First-principles data

- Ca2Fe2Ge2N [C2/m], (010) surface, 3.9 Å film: HSE06 electronic density of states near the Fermi level (within about 0.2 eV) 0.256 states/eV per atom
- intermetallic Zr2Ta2Rh(1 0 1) slab [#139], film thickness 9.7 Å: r²SCAN+D3(BJ) electronic density of states near the Fermi level (within about 0.2 eV) 0.877 states/eV per atom